First-principles data

Compound; Symmetry; System; Theory; Remark; Substitution energy E_sub [eV]
NbHfN2; P-6m2; P_N (next to 3 Hf and 3 Nb), substitution level 1/24; SOGGA; -; 3.8
GaZn2AgSe4; Pm; Co_Ga, substitution level 1/4; r2SCAN+rVV10; doubtful: it includes the strain energy of another functional's geometry; 1.1
Cu2Ni7La3; C2/m; Co_Ni (6-fold site), substitution level 1/21; MACE-MPA-0 (machine-learned potential); -; 0.5
In2Ni3PdZr2; P-4m2; Hf_Zr, substitution level 1/8; N12; doubtful: it includes the strain energy of another functional's geometry; 0.0
Rh2ZrSc; Fm-3m; Hf_Zr, substitution level 1/8; r2SCAN; -; -0.2
CsIO3; Pmn21; S_O (5-fold site), substitution level 1/18; r2SCAN+rVV10; doubtful: it includes the strain energy of another functional's geometry; 2.2
CaB2C2; I4/mcm; In_Ca, substitution level 1/8; HSE06; doubtful: it includes the strain energy of another functional's geometry; 4.6
Sn3O4; P21/c; Ag_Sn (3-fold site), substitution level 1/12; rVV10; -; 3.6
Co7Ti4Ge6; Im-3m; Al_Co (6-fold site), substitution level 1/14; LDA; doubtful: it includes the strain energy of another functional's geometry; 2.7
Ca3SbBr3; Pm-3m; Si_Sb, substitution level 1/4; MACE-MPA-0 (machine-learned potential); -; 1.8
Co2CsSe2; I4/mmm; Br_Se, substitution level 1/10; BEEF-vdW; doubtful: it includes the strain energy of another functional's geometry; 0.7
TaSi2; P3212; Sc_Ta, substitution level 1/9; HSE06; -; 0.3
Al5CuTi; R3m; titanium-site vanadium, substitution level 1/4; r2SCAN-L; doubtful: it includes the strain energy of another functional's geometry; 0.3
Ga3PSb2; Pmm2; As_Sb (site 3 of 3), substitution level 1/8; HSE06; -; -0.3
AgTi2; I4/mmm; Ca_Ti, substitution level 1/18; HSE06; -; 1.9
Sn2SSe2Te; C2/m; Sb_Te, substitution level 1/4; BLYP; doubtful: it includes the strain energy of another functional's geometry; 0.8